{"formula": "ThTa2O7", "sg": "C2/m", "xc": "DD-r2SCANH with spin-orbit coupling", "DD-r2SCANH minimum direct gap minus fundamental gap [eV]": 0.00}
{"formula": "cubic BAs", "sg": "F-43m", "xc": "DD-r2SCANH with spin-orbit coupling", "DD-r2SCANH minimum direct gap minus fundamental gap [eV]": 2.01}
{"formula": "magnesium mercury fluoride MgHgF4", "sg": "P21/c", "xc": "DD-r2SCANH with spin-orbit coupling", "DD-r2SCANH minimum direct gap minus fundamental gap [eV]": 0.09}
{"formula": "Ga2Ca2GeO7", "sg": "P21", "xc": "DD-r2SCANH with spin-orbit coupling", "DD-r2SCANH minimum direct gap minus fundamental gap [eV]": 0.10}
{"formula": "Nb2O13Se4", "sg": "P1", "xc": "DD-r2SCANH with spin-orbit coupling", "DD-r2SCANH minimum direct gap minus fundamental gap [eV]": 0.02}
{"formula": "Sc2MoO6", "sg": "P42/mnm", "xc": "DD-r2SCANH with spin-orbit coupling", "DD-r2SCANH minimum direct gap minus fundamental gap [eV]": 0.00}
{"formula": "DyAsO4", "sg": "I41/amd", "xc": "DD-r2SCANH", "remark": "4f levels left out", "DD-r2SCANH minimum direct gap minus fundamental gap [eV]": 0.00}
{"formula": "SnCdAg2SeS3", "sg": "Cm", "xc": "DD-r2SCANH with spin-orbit coupling", "DD-r2SCANH minimum direct gap minus fundamental gap [eV]": 0.00}
{"formula": "titanium tin oxide Ti3SnO8", "sg": "P2", "xc": "DD-r2SCANH with spin-orbit coupling", "DD-r2SCANH minimum direct gap minus fundamental gap [eV]": 0.16}
{"formula": "titanium tin oxide Ti3Sn7O20", "sg": "Cmmm", "xc": "DD-r2SCANH with spin-orbit coupling", "DD-r2SCANH minimum direct gap minus fundamental gap [eV]": 0.00}
{"formula": "Li2Ga2SiS6", "sg": "Fdd2", "xc": "DD-r2SCANH with spin-orbit coupling", "DD-r2SCANH minimum direct gap minus fundamental gap [eV]": 0.10}
{"formula": "cubic SrSnO3", "sg": "Pm-3m", "xc": "DD-r2SCANH with spin-orbit coupling", "DD-r2SCANH minimum direct gap minus fundamental gap [eV]": 0.80}
{"formula": "AgZnGaS3", "sg": "P21", "xc": "DD-r2SCANH with spin-orbit coupling", "DD-r2SCANH minimum direct gap minus fundamental gap [eV]": 0.00}
{"formula": "cobaltite (CoAsS)", "xc": "DD-r2SCANH with spin-orbit coupling", "DD-r2SCANH minimum direct gap minus fundamental gap [eV]": 0.36}
{"formula": "silver tantalum telluride Ag3TaTe4", "sg": "P-43m", "xc": "DD-r2SCANH with spin-orbit coupling", "DD-r2SCANH minimum direct gap minus fundamental gap [eV]": 0.49}
{"formula": "AlZnPSe", "sg": "R3m", "xc": "DD-r2SCANH with spin-orbit coupling", "DD-r2SCANH minimum direct gap minus fundamental gap [eV]": 0.25}
{"formula": "defect chalcopyrite ZnGa2Te4", "sg": "I-4", "xc": "DD-r2SCANH with spin-orbit coupling", "DD-r2SCANH minimum direct gap minus fundamental gap [eV]": 0.21}
{"formula": "Bi2Si3O9", "sg": "P63/m", "xc": "DD-r2SCANH with spin-orbit coupling", "DD-r2SCANH minimum direct gap minus fundamental gap [eV]": 0.00}
{"formula": "sodium palladium sulfide Na2PdS2", "sg": "Cmc21", "xc": "DD-r2SCANH with spin-orbit coupling", "DD-r2SCANH minimum direct gap minus fundamental gap [eV]": 0.54}
{"formula": "LaMoO4", "sg": "P21/c", "xc": "DD-r2SCANH with spin-orbit coupling", "DD-r2SCANH minimum direct gap minus fundamental gap [eV]": 0.07}
{"formula": "CdCu2SiTe3S", "sg": "Cm", "xc": "DD-r2SCANH with spin-orbit coupling", "DD-r2SCANH minimum direct gap minus fundamental gap [eV]": 0.03}
{"formula": "lithium zinc niobium oxide Li2ZnNb4O12", "sg": "P1", "xc": "DD-r2SCANH with spin-orbit coupling", "DD-r2SCANH minimum direct gap minus fundamental gap [eV]": 0.04}
{"formula": "fersmite (Nb2CaO6)", "xc": "DD-r2SCANH with spin-orbit coupling", "DD-r2SCANH minimum direct gap minus fundamental gap [eV]": 0.08}
{"formula": "strontium tungsten nitride SrWN3", "sg": "C2/m", "xc": "DD-r2SCANH with spin-orbit coupling", "DD-r2SCANH minimum direct gap minus fundamental gap [eV]": 0.12}
{"formula": "wolframite InTaO4", "sg": "P2/c", "xc": "DD-r2SCANH with spin-orbit coupling", "DD-r2SCANH minimum direct gap minus fundamental gap [eV]": 0.18}
{"formula": "antifluorite Mg2C", "xc": "DD-r2SCANH", "DD-r2SCANH minimum direct gap minus fundamental gap [eV]": 0.89}
{"formula": "KGe2N3", "sg": "Cmc21", "xc": "DD-r2SCANH with spin-orbit coupling", "DD-r2SCANH minimum direct gap minus fundamental gap [eV]": 0.00}
{"formula": "Sc2GeO5", "sg": "C2/c", "xc": "DD-r2SCANH with spin-orbit coupling", "DD-r2SCANH minimum direct gap minus fundamental gap [eV]": 0.00}
{"formula": "copper tantalum oxide Cu3Ta7O19", "sg": "P63/m", "xc": "DD-r2SCANH with spin-orbit coupling", "DD-r2SCANH minimum direct gap minus fundamental gap [eV]": 0.16}
{"formula": "strontium tin sulfide SrSn3S4", "sg": "R-3m", "xc": "DD-r2SCANH with spin-orbit coupling", "DD-r2SCANH minimum direct gap minus fundamental gap [eV]": 0.00}
{"formula": "SiSe", "sg": "Cmc21", "xc": "DD-r2SCANH with spin-orbit coupling", "DD-r2SCANH minimum direct gap minus fundamental gap [eV]": 0.08}
{"formula": "copper zinc indium sulfide Cu2ZnIn2S5", "sg": "Cm", "xc": "DD-r2SCANH with spin-orbit coupling", "DD-r2SCANH minimum direct gap minus fundamental gap [eV]": 0.00}